First-principles data

amorphous Si-O-C network in which 9% of the atoms are C and none are H (model stoichiometry Si$_{42}$C$_{10}$O$_{64}$), reaction Si-O + HCl → Si-Cl + H-O of one molecule with one Si-O bond, at one 1.65 Å bond picked for a low transition state, with the attacked Si bonded to 3 O and 1 C, and the leaving O to 2 Si at an angle of 92° to the bond by r²SCAN+rVV10 (remark: the glass is a bond-switching model) → ZPE correction to the energy of the reactant complex (relative to the isolated molecule and pristine glass) 0.05 eV, ΔE$_{ZPE}$ for the reaction (starting from the free gas and the empty glass) 0.14 eV
m-hafnia, substitutional Hg on the Hf site, net spin 1 μB at charge +1 and 0 μB at charge 0 by HISS → generalized coordinate change ΔQ, charge states +1/0 6.68 amu^½ Å, peak atomic displacement for the +1/0 charge-state pair 0.43 Å